Calculated properties

DFT-r2SCAN gives hexagonal BaPdP(11-20) (P63/mmc, No. 194) (6.2 Å film) a surface formation energy of 0.88 J/m^2. MS-PBEl predicts that O substituting for C (next to 6 Zr) in ZrTaCSn (P-3m1) (1 in 8) has a mean density of states in a window of roughly ±0.4 eV centred on E_F of 0.405 states/eV per atom. r2SCAN+rVV10 predicts that tetragonal Ni2AgAl3(110) (P4/mmm, No. 123) (6.1 Å film) has a work function of 4.74 eV. HSEsol gives Zn substituting for In in Pd2InO4 (C2/c) (1 in 4) a mean density of states in a window of roughly ±0.4 eV centred on E_F of 0.209 states/eV per atom.